aqueous cleavage of the Si-H bond of Si(OSiH3)3-H (a cluster model of silicon's native oxide) by HF with acetic acid, microsolvated by 3 additional H2O, c(preassociated etchant) = 1 mol/L, associative path
functional: PBE0-D3(BJ)/SMD//B3LYP-D4
remark: this method missed its lab check; the change with temperature is unreliable
per-bond log10 TST rate (rate in s⁻¹) for 1 M preassociated etchant at T = 80 °C: -0.3

aqueous oxidation of the Si-Sb bond of SiH2(OH)-SbH2 (a cluster model of antimony-doped silicon) by H2O2, with 3 extra water molecules treated explicitly, 1 mol L⁻¹ etchant, oxidation via a multistep mechanism
functional: ωB97M-V/C-PCM//B3LYP-D4
remark: this method missed its lab check; the change with temperature is unreliable
log10 of the Eyring rate constant per bond (s⁻¹) at 80 °C and 1 M etchant: -1.8

hydrolytic cleavage in water of the silicon–fluorine bond on a halogen-etched silicon surface modeled as a Si(SiH3)3–F cluster, 6 additional explicit water molecules, pure water, associative mechanism
functional: r2SCAN-D4/SMD//B3LYP-D4
remark: this method missed its lab check; the change with temperature is unreliable
per-bond log10 TST rate (rate in s⁻¹) in water alone at T = 80 °C: 3.8
per-bond log10 TST rate (rate in s⁻¹) in water alone at T = 160 °C: 3.7

aqueous Si-O scission with H2F3⁻ as the etching species (SiF3-OSi(OH)3 cluster for SiO2), 3 extra explicit H2O, [etchant] = 1 M, associative pathway
functional: r2SCAN-D4/SMD//B3LYP-D4
remark: this method missed its lab check; the change with temperature is unreliable
log10 of the Eyring rate constant per bond (s⁻¹) at 80 °C and 1 M etchant: 9.5

Si-N bond scission by aqueous H3PO4 in Si(NHSiH3)(NH2)2-NHSiH3 (a model cluster for Si3N4), 3 extra explicit H2O, [etchant] = 1 M, associative pathway
functional: ωB97M-V/C-PCM//B3LYP-D4
remark: this method missed its lab check; the change with temperature is unreliable; probably overstates the barrier, as another protonated group would leave first; ωB97M-V's Si-N barriers are far below those from measured etch rates
log10 of the Eyring rate constant per bond (s⁻¹) at 80 °C and 1 M etchant: 4.3
log10 of the Eyring rate constant per bond (s⁻¹) at 160 °C and 1 M etchant: 5.6

Ti–O bond rupture upon OH⁻ attack on the Ti-silicate model compound Ti(OH)3-OSi(OH)3 in aqueous media, 3 extra explicit H2O, [etchant] = 1 M, hydrolysis pathway
functional: PBE0-D3(BJ)/SMD//B3LYP-D4
remark: this method missed its lab check; the change with temperature is unreliable; the vibrations don't confirm a saddle; the metal has fewer neighbors than in many solids, so may react far more easily than its film; the metal may hold too few waters; ωB97M-V's barriers on metals are below measured ones; forms with a further bridge, which can be much lower, were left out
log10 of the Eyring rate constant per bond (s⁻¹) at 80 °C and 1 M etchant: 5.8

Si–N bond cleavage by aqueous OH⁻ in the silicon nitride cluster model Si(NH2)3-NH2, 3 extra explicit H2O, [etchant] = 1 M, associative pathway
functional: PBE0-D3(BJ)/SMD//B3LYP-D4
remark: this method missed its lab check; the change with temperature is unreliable; ωB97M-V's Si-N barriers are far below those from measured etch rates
log10 of the Eyring rate constant per bond (s⁻¹) at 80 °C and 1 M etchant: 0.3

the aqueous cleavage of the Si-N bond of Si(NH2)3-NHSiH3 (a cluster model of silicon nitride) by water (helped by F⁻), 3 further explicit waters, etchant at 1 mol/L, associative path
functional: r2SCAN-D4/SMD//B3LYP-D4
remark: this method missed its lab check; the change with temperature is unreliable; ωB97M-V's Si-N barriers are far below those from measured etch rates
log10 of the Eyring rate constant per bond (s⁻¹) at 80 °C and 1 M etchant: 0.7

aqueous cleavage of the Si-O bond of Si(OH)2-O in the ring Si(OH)2O(Si(OH)2O)2 (a cluster model of strained SiO2) by HF2⁻, 3 extra explicit H2O, [etchant] = 1 M, associative pathway
functional: ωB97M-V/C-PCM//B3LYP-D4
remark: this method missed its lab check; the change with temperature is unreliable
log10 of the Eyring rate constant per bond (s⁻¹) at 80 °C and 1 M etchant: 5.6

wet-etch step in which aqueous F⁻ breaks the Ge-H bond of the germanium model cluster Ge(GeH3)2F-H, 3 extra explicit H2O, [etchant] = 1 M, associative pathway
functional: LC-ωPBE-D3(BJ)/SMD//B3LYP-D4
remark: this method missed its lab check; the change with temperature is unreliable; ωB97M-V's barriers for Ge and SiGe are far above those from measured etch rates
log10 of the Eyring rate constant per bond (s⁻¹) at 80 °C and 1 M etchant: -13.5

aqueous-phase hydrolysis of the Si-O linkage by water in the Si(OH)3-OSiH3 cluster representing SiO2, 4 additional explicit water molecules, pure water, associative mechanism
functional: PBE0-D3(BJ)/SMD//B3LYP-D4
remark: this method missed its lab check; the change with temperature is unreliable
per-bond log10 TST rate (rate in s⁻¹) in water alone at T = 80 °C: -0.8
per-bond log10 TST rate (rate in s⁻¹) in water alone at T = 160 °C: -0.3

aqueous Si-O scission with HF as the etching species (Si(OSiH3)F2-OSiH3 cluster for SiO2), 6 extra explicit H2O, [etchant] = 1 M, associative pathway
functional: PBE0-D3(BJ)/SMD//B3LYP-D4
remark: this method missed its lab check; the change with temperature is unreliable
log10 of the Eyring rate constant per bond (s⁻¹) at 80 °C and 1 M etchant: 3.1